## tetragonal AgIn [P4/mmm]
DFT (PBE) results
near-Fermi-level density of states (DOS, window half-width ≈ 0.2 eV): 0.349 states/eV per atom
mean Fermi velocity ⟨vF⟩: 12.37 10⁵ m/s

## TaSnSe4 [P-3m1]
r²SCAN+rVV10 results
near-Fermi-level density of states (DOS, window half-width ≈ 0.2 eV): 0.329 states/eV per atom

## Nb2CSn MAX phase
DFT (PBE) results
near-Fermi-level density of states (DOS, window half-width ≈ 0.2 eV): 0.456 states/eV per atom

## W2Pt [Fm-3m]
PBEsol+SOC results
near-Fermi-level density of states (DOS, window half-width ≈ 0.2 eV): 1.279 states/eV per atom
mean Fermi velocity ⟨vF⟩: 3.889 10⁵ m/s

## monoclinic BiNbP2I2 [P2/m]
PBE+D3(BJ) results
near-Fermi-level density of states (DOS, window half-width ≈ 0.2 eV): 0.462 states/eV per atom

## tetragonal TiAl [P4/mmm], using the MnAl cell parameters
DFT (PBEsol) results
near-Fermi-level density of states (DOS, window half-width ≈ 0.2 eV): 0.796 states/eV per atom
mean Fermi velocity ⟨vF⟩: 3.993 10⁵ m/s
isotropically averaged Drude plasma energy: 5.506 eV
ab-plane unscreened plasma frequency: 5.746 eV
intraband plasma frequency ωp (E ∥ c): 4.992 eV
direction-averaged ρλ: 7.361 10⁻¹⁶ Ω m²

## tetragonal ThNi2Ge2 [I4/mmm], biaxially strained by -0.75% in the (001) plane
DFT (r2SCAN) results
near-Fermi-level density of states (DOS, window half-width ≈ 0.2 eV): 0.562 states/eV per atom
energy relative to the unstrained structure: 1.340 meV/atom
average in-plane stress (tensile positive): -1.744 GPa

## MoSiC2 [P3m1], +3% biaxial strain in the (10-10) plane
DFT (PBEsol) results
remark: doubtful: the average over energy may be far from the value at the Fermi level itself, and can even change the other way
near-Fermi-level density of states (DOS, window half-width ≈ 0.2 eV): 0.309 states/eV per atom

## NbNiSi [F-43m], at 1.5 GPa
WC results
near-Fermi-level density of states (DOS, window half-width ≈ 0.2 eV): 0.883 states/eV per atom
mean Fermi velocity ⟨vF⟩: 3.277 10⁵ m/s

## cubic ZrNbF6 [Fm-3m]
TPSS results
near-Fermi-level density of states (DOS, window half-width ≈ 0.2 eV): 1.087 states/eV per atom

## orthorhombic Sb2TiFeO6 [Pmm2]
DFT (PBE) results
remark: not the ground state
near-Fermi-level density of states (DOS, window half-width ≈ 0.2 eV): 0.224 states/eV per atom
electron spin polarization in an energy window around EF: -81.21 %
maximum spin magnetic moment on a single atom: 3.644 Bohr magnetons

## C15 TiCo2 [Fd-3m]
DFT (PBE) results
near-Fermi-level density of states (DOS, window half-width ≈ 0.2 eV): 1.441 states/eV per atom

## orthorhombic FeCoPdNi [Pmmm], uniaxial strain ε = +3% along [010]
DFT (r2SCAN) results
near-Fermi-level density of states (DOS, window half-width ≈ 0.2 eV): 0.459 states/eV per atom
mean Fermi velocity ⟨vF⟩: 4.747 10⁵ m/s
electron spin polarization in an energy window around EF: -39.15 %
maximum spin magnetic moment on a single atom: 3.125 Bohr magnetons

## CdWMoO6, sheet
DFT (r2SCAN) results
near-Fermi-level density of states (DOS, window half-width ≈ 0.2 eV): 0.334 states/eV per atom

## β-NiAl, +1.6% (111) biaxial strain, out-of-plane dimension fixed
DFT (LDA) results
near-Fermi-level density of states (DOS, window half-width ≈ 0.2 eV): 0.406 states/eV per atom
mean Fermi velocity ⟨vF⟩: 7.491 10⁵ m/s
energy relative to the unstrained structure: 7.730 meV/atom
average in-plane stress (tensile positive): 6.793 GPa

## monoclinic Ni2Cu3Al3 [C2/m], +3% (010) biaxial strain, out-of-plane dimension fixed
DFT (PBEsol) results
near-Fermi-level density of states (DOS, window half-width ≈ 0.2 eV): 0.371 states/eV per atom
energy relative to the unstrained structure: 16.12 meV/atom
average in-plane stress (tensile positive): 6.560 GPa

## Si2CGe [P-4m2], -1% biaxial strain in the (001) plane
PBE+D3(BJ) results
near-Fermi-level density of states (DOS, window half-width ≈ 0.2 eV): 0.221 states/eV per atom
energy relative to the unstrained structure: 2.253 meV/atom
average in-plane stress (tensile positive): -2.059 GPa

## CsCl-type RuAl, under 7.5 GPa
DFT (LDA) results
near-Fermi-level density of states (DOS, window half-width ≈ 0.2 eV): 0.718 states/eV per atom
mean Fermi velocity ⟨vF⟩: 6.042 10⁵ m/s

## monoclinic TiIrPd2Si4 [Pm], +2% (001) biaxial strain, out-of-plane dimension fixed
DFT (PBE) results
near-Fermi-level density of states (DOS, window half-width ≈ 0.2 eV): 0.303 states/eV per atom

## trigonal CuNiSb2 [P-3m1]
DFT (PBE) results
near-Fermi-level density of states (DOS, window half-width ≈ 0.2 eV): 0.392 states/eV per atom
mean Fermi velocity ⟨vF⟩: 7.112 10⁵ m/s

## LiPt4Au2Cd [Pmmm]
DFT (PBE) results
near-Fermi-level density of states (DOS, window half-width ≈ 0.2 eV): 0.481 states/eV per atom

## rhombohedral HfVCN [R3m]
r²SCAN+rVV10 results
near-Fermi-level density of states (DOS, window half-width ≈ 0.2 eV): 0.440 states/eV per atom
mean Fermi velocity ⟨vF⟩: 4.074 10⁵ m/s

## trigonal Ti2CrN3 [P-3m1]
AM05 results
near-Fermi-level density of states (DOS, window half-width ≈ 0.2 eV): 0.499 states/eV per atom
electron spin polarization in an energy window around EF: 17.49 %
maximum spin magnetic moment on a single atom: 1.994 Bohr magnetons

## trigonal PdNiAg2Sn4 [P-3m1]
DFT (PBE) results
near-Fermi-level density of states (DOS, window half-width ≈ 0.2 eV): 0.394 states/eV per atom

## tetragonal ThGeSe [I4/mmm], uniaxial strain ε = +2.4% along [100]
SCAN results
remark: doubtful
near-Fermi-level density of states (DOS, window half-width ≈ 0.2 eV): 0.145 states/eV per atom

## orthorhombic ScB3N4 [Imm2], using the AlB3N4 cell parameters
DFT (LDA) results
near-Fermi-level density of states (DOS, window half-width ≈ 0.2 eV): 0.130 states/eV per atom

## trigonal HfTi2CN2 [P3m1], using the HfZr2CN2 cell parameters
DFT (r2SCAN) results
near-Fermi-level density of states (DOS, window half-width ≈ 0.2 eV): 0.428 states/eV per atom

## tetragonal TiWSe5 [I4mm]
DFT (PBEsol) results
near-Fermi-level density of states (DOS, window half-width ≈ 0.2 eV): 0.620 states/eV per atom

## hexagonal HfV [P-6m2], under 5 GPa
DFT (PBEsol) results
near-Fermi-level density of states (DOS, window half-width ≈ 0.2 eV): 1.410 states/eV per atom
mean Fermi velocity ⟨vF⟩: 2.404 10⁵ m/s
electron spin polarization in an energy window around EF: 38.26 %
maximum spin magnetic moment on a single atom: 0.842 Bohr magnetons

## hexagonal Pt2Si3 [P63/mmc], biaxially strained by -2.25% in the (0001) plane
DFT (PBE) results
near-Fermi-level density of states (DOS, window half-width ≈ 0.2 eV): 0.306 states/eV per atom
energy relative to the unstrained structure: 16.08 meV/atom
average in-plane stress (tensile positive): -7.263 GPa

## CaCr2PAs [P3m1], at 4 GPa
DFT (LDA) results
near-Fermi-level density of states (DOS, window half-width ≈ 0.2 eV): 0.900 states/eV per atom
electron spin polarization in an energy window around EF: 48.87 %
maximum spin magnetic moment on a single atom: 0.763 Bohr magnetons

## hexagonal NaCuAs [P63/mmc], using the NaAgAs cell parameters
DFT (PBE) results
remark: doubtful
near-Fermi-level density of states (DOS, window half-width ≈ 0.2 eV): 0.494 states/eV per atom